Calculated properties

DFT (r2SCAN) predicts that Ta3W3B4 (space group Amm2) has a resistivity times mean free path along worst axis of 16.0 ×10⁻¹⁶ Ω m². r²SCAN+rVV10 gives K2Hg3Ge2Se8 (space group Aea2) a quadrupole coupling size (Ge) of 14.7 MHz and a highest NQR line (Ge) of 2.26 MHz. r²SCAN+rVV10 predicts that Mg2CdZn2Te5 (space group I-4m2) has a hole mass (in the ab plane) of 0.58 m_e and a hole mass (along c) of 1.7 m_e. r²SCAN+rVV10 gives C24H26N2O14Zn2 (space group P-1) an elastic constant (C24) of 7.5 GPa, an elastic constant (C25) of -4.2 GPa, an elastic constant (C26) of -3.0 GPa, an elastic constant (C34) of 6.8 GPa, an elastic constant (C35) of -20.5 GPa and an elastic constant (C36) of -5.7 GPa. DFT (r2SCAN) gives SrTi(AsO4)2 (space group C2/m) an electrons per atom (filled shells, Ti 3d) of 1.9, a band centre from the valence band top (filled shells, Ti 3d) of -3.53 eV, an electrons per atom (filled shells, As 4s) of 0.5, a band centre from the valence band top (filled shells, As 4s) of -8.30 eV, an electrons per atom (filled shells, As 4p) of 1.1 and a band centre from the valence band top (filled shells, As 4p) of -4.60 eV. r²SCAN+rVV10 predicts that BaYAgS3 (space group P21/m) has a gap slope with pressure of -30.6 meV/GPa, a calculated gap slope with log volume of 1.59 eV, a calculated least direct gap slope with log volume of 1.11 eV and a hydrostatic bulk modulus of 51.9 GPa. DFT (r2SCAN) gives Ni8SiAs2 (space group C2/m) an electrons per atom (filled shells, Ni 3d) of 8.9, a band centre from the Fermi level (filled shells, Ni 3d) of -1.96 eV, an electrons per atom (filled shells, Si 3p) of 3.2, a band centre from the Fermi level (filled shells, Si 3p) of -4.78 eV, an electrons per atom (filled shells, As 4s) of 1.6 and a band centre from the Fermi level (filled shells, As 4s) of -12.85 eV. DFT (r2SCAN) gives Sc5CuAu4 (space group P4/mmm) a unscreened plasma energy of free electrons of 5.21 eV, a least unscreened plasma energy over polarisations of 4.33 eV, a lowest plasmon of 12.12 eV, a plasmonic quality −ε1/ε2 at 633 nm of 0.54, a sunlight absorbed by an opaque piece of 41 % and a daylight through a 10 nm film of 60 %. r²SCAN+rVV10 gives C4H16N2O10 (space group P-1) a calculated band gap of 4.7 eV. DFT (r2SCAN) gives Ca3Pt2Ga4 (space group C2/m) a resistivity times mean free path along worst axis of 26.5 ×10⁻¹⁶ Ω m². DFT (r2SCAN) predicts that Zr2MnPt (space group P4/mmm) has a states at the Fermi level per eV per atom of its element (Zr 4d) of 0.74, a states at the Fermi level per eV per atom of its element (Mn 3d) of 0.57 and a states at the Fermi level per eV per atom of its element (Pt 5d) of 0.22. DFT (r2SCAN) gives TbPtGe (space group Pnma) a unscreened plasma energy of free electrons of 4.06 eV, a least unscreened plasma energy over polarisations of 3.60 eV, a lowest plasmon of 15.71 eV, a sunlight absorbed by an opaque piece of 50 %, a daylight through a 10 nm film of 34 % and a width of hyperbolic range of 0.00 eV.